Calculated properties

HSE06 on r²SCAN geometries gives an In atom (bonded to 6 O; 2.79 Å from the defect) at interstitial H (charge +1; as a hydroxyl; nearest metals Ga at 2.3 Å, Zn at 2.4 Å, Zn at 2.6 Å, In at 2.8 Å and In at 2.8 Å) in a-InGaZnO4 (remark: such values missed their lab check, which had only other elements; a learned potential made the glass; includes a lasting rearrangement of the glass; the sign means little, as η is near 1) a ¹¹⁵In nuclear quadrupole coupling constant (C_Q) of 149 MHz.